Calculated properties

As vacancy near the Al₂O₃/In₀.₅Ga₀.₅As(001) interface with As termination, 3.8 Å into the In0.5Ga0.5As from interface 1, the upper As-terminated (001) face of In0.5Ga0.5As against Al2O3, at a site bonded to 2 Ga + 2 In by HISS (remark: one site in one model; a metastable level in HSE06; the defect moves or rebonds away from this site; includes a wider rearrangement of the stack; not converged with the cell's size; the same calculation in HSE06 missed its lab check) => ε(-2/-3) − E_VBM, In₀.₅Ga₀.₅As 0.26 eV
rutile O₂Sn (space group P4₂/mnm), Sn-site Al paired with O-site F, charge +1, spin 1/2, about Cs symmetry, nucleus: O with 1 Al at 2.04 Å and 2 Sn at 2.24 Å, with the most spin by HSE06 => principal component of A(¹⁷O) with the smallest absolute value 73.4 MHz, intermediate-magnitude principal value of the ¹⁷O hyperfine tensor 75.1 MHz, largest-magnitude principal value of the ¹⁷O hyperfine tensor -311 MHz, core correction A1c to the ¹⁷O Fermi-contact hyperfine coupling 111 MHz
Ti (space group P6₃/mmc), freestanding 0.44-nm-diameter nanowire oriented along the [0001] direction, 4 atoms per repeat, 300 K, current along the wire by PBEsol on rescaled r²SCAN geometries (remark: not checked against measurements; a lower magnetic state may have been missed) => ballistic Landauer conductance 1.50 G₀, conductance per unit cross-section in the ballistic limit 0.799 ×10¹⁵ S/m², ballistic conductance per area normalized to the bulk value 1.08, electrical conductivity normalized to the bulk value for the same constant relaxation time 1.42, majority-spin fraction of the ballistic conductance 66 %
HfO₂ with the monoclinic P21/c structure, Ba acceptors on 6.25% of the cation sublattice, O-site vacancies (3.12%) providing charge compensation, clamped to the polar phase's (111) plane at -2% biaxial strain, in its own lowest orientation, one quasi-random Hf30Ba2O62 cell by GGA-PBEsol (remark: not checked against measurements; the monoclinic phase is strongly distorted) => short lattice constant of the pseudocubic cell 5.060 angstrom, middle pseudocubic lattice parameter 5.171 angstrom, longest edge of the pseudocubic cell 5.331 angstrom
electrode reaction [WO₂F₂(OH)₂]²⁻ + H⁺ + e⁻ = [WOF₂(OH)₃]²⁻ (aq) by r²SCAN-D4/SMD//B3LYP-D4 with no outer waters (remark: the same calculation in ωB97M-V/SMD missed its lab check; the method's mean absolute error on like measurements is 0.26 V) => E°_red (vs. SHE) -0.91 V
ferroelectric o-phase (Pca21) Hf₀.₅Zr₀.₅O₂ (001) layer between two grounded Ti-terminated TiN (111) contacts, 8 cation planes thick, ordered alloy, rock-salt TiN strained to fit the film, single domain, polarization counted from cubic fluorite, with Ge in place of all the outermost cations at its top interface by r²SCAN+rVV10 (remark: not checked against measurements; an interface reacted) => change in mean electron barrier of both interfaces on polarization reversal (Pup − P_down) -0.04 eV, energy difference between polarization states (up minus down) -0.99 J/m², bias VTE on the top electrode for degenerate ±P states (linear approximation) 1.10 V
ordered In₀.₁₂₅Al₀.₈₇₅N (space group Cm), Al-site Sc, an ordered alloy, on the 2a site with 4 N neighbours at a mean 1.91 Å, with the pure elements as reservoirs by HSE06 (remark: a hybrid suits this metal reservoir poorly; not checked against measurements) => formation energy (EF = Eg/2) -0.28 eV, favored charge state for the Fermi level at the gap center 0.00 e, energy of formation for net charge 0 with the electron chemical potential at the VBM -0.28 eV
a shorted capacitor of tetragonal (P4mm) PbTiO3 (001) between VN(001) electrodes, 16 cation planes thick, ending in TiO2 below and PbO above, rock-salt VN strained to fit the film, abrupt single-domain model, at the bottom electrode by r²SCAN+rVV10 (remark: this method missed its lab check; the electrode is strained by up to 5.3%; sensitive to spin; carriers spilled into the film in r2SCAN+rVV10, so barriers and fields reflect a pinned band edge, not the interface; electrons in the film probably pin an interface's barrier; sensitive to the k-mesh; includes any change in the interface's bonding) => ferroelectric modulation of the electron barrier height (polarisation away from minus towards the electrode) 0.27 eV
clean GaAs(001)-c(4×4)β, strained by +3.0% in its plane, neutral P atom on As's site, 1.35 nm² cell by r²SCAN+rVV10 => avg. P-host bond length (top atomic layer) 2.41 angstrom, mean length of the P atom's bonds to the host (in the second atomic layer (a fourfold site next to two anions)) 2.44 Å, mean length of the P atom's bonds to the host (in the second atomic layer (a threefold site next to one anion)) 2.37 Å, fourth-layer mean P–host bond length 2.37 angstrom, d_avg of the P–host bonds with P in atomic layer 6 2.40 angstrom, mean length of the P atom's bonds to the host (in the eighth atomic layer) 2.40 Å
amorphous indium-gallium oxide (3:1 In:Ga), In atom (bonded to 5 O; to 6 O without the defect; 2.24 Å from the defect) at an O vacancy holding one H (charge -1; as H on metal; the missing O was bonded to 4 In; nearest metals In at 1.7 Å, In at 2.3 Å, In at 2.4 Å, In at 2.7 Å and In at 3.2 Å) by LAK on r²SCAN geometries (remark: such values missed their lab check, which had only other elements; a learned potential made the glass; it may ionize in a larger cell; metals trap two of the electrons, and in HSE06 such forms are almost never as stable as charge +1) => ¹¹⁵In quadrupolar coupling constant C_Q 154 MHz
perovskite-type SrZrO₃ with 1 Zn on the Zr sublattice and 1 vacancy on the O sublattice per 8 formula units, lowest arrangement found, stress-free, space group P1, pseudocubic axes a ≤ b ≤ c by LDA (remark: the same calculation in r2SCAN+rVV10 missed its lab check) => ω_soft (E ∥ a) 215 cm-1, frequency of the soft mode polarized along b 219 cm-1, soft-mode frequency along the c axis 215 cm-1, relative contribution of the soft mode to the lattice dielectric constant along a 0.05, soft-mode dielectric strength normalised to the sum over all polar phonons (E ∥ b) 0.21, proportion of the ionic dielectric response along c arising from the soft phonon 0.10
C (space group Fd3̄m), Fe on a lattice site, charge -1, spin 1/2, about C3v symmetry, nucleus: C with 4 C at 1.52 to 1.55 Å, 3.84 Å from the atom with the most spin, mean of 3 alike by DD-PBE0 on HSE06 geometries => isotropic ¹³C hyperfine coupling constant 23.2 MHz, anisotropic ¹³C HFC A_aniso (A∥ = A_iso + 2A_aniso) 1.85 MHz, integrated spin magnetization in the atom's Voronoi volume 0.016 electrons